Calculated properties

pentatungsten trisilicide (I4/mcm), W5Si3 structure, under uniaxial tensile stress along [110] | r²SCAN | minimum eigenvalue of the acoustic tensor at 7.5% tensile strain: 51.0 GPa | minimum eigenvalue of the acoustic tensor at 10% tensile strain: 9.8 GPa
rhodium aluminide (Pm-3m), shear plane (110), shear direction [001], remaining stresses zero | r²SCAN (remark: past the first instability in r2SCAN) | ρv² of the slowest elastic wave under 21% shear strain: 21.4 GPa | ρv² of the slowest elastic wave under 24.5% shear strain: 2.1 GPa
silicon carbide (F-43m), shear plane (001), shear direction [110], remaining stresses zero | r²SCAN | ρv² of the slowest elastic wave under 24.5% shear strain: 57.4 GPa
AlAs (F-43m), in compression along [111], other stresses relaxed | r²SCAN (remark: past the first instability in r2SCAN) | stiffness of the softest long-wavelength acoustic mode at 20% compressive strain: -8.0 GPa
silicon nitride (P31c), α-Si3N4 prototype, [2-1-10] tension, other five stress components relaxed | r²SCAN | minimum eigenvalue of the acoustic tensor at 17.5% tensile strain: 65.6 GPa
IrAl3 (P63/mmc), Na3As-type structure, in tension along [0001], other stresses relaxed | r²SCAN | minimum eigenvalue of the acoustic tensor at 12.5% tensile strain: 25.4 GPa
BP (F-43m), in tension along [110], other stresses relaxed | r²SCAN | minimum eigenvalue of the acoustic tensor at 15% tensile strain: 64.1 GPa | minimum eigenvalue of the acoustic tensor at 20% tensile strain: 32.9 GPa
CoSn (P6/mmm), CoSn-type structure, in shear on (0001) along [-12-10], other stresses relaxed | r²SCAN (remark: run without spin, though a magnetic state lies lower at the highest stress) | ρv² of the slowest elastic wave under 21% shear strain: 17.0 GPa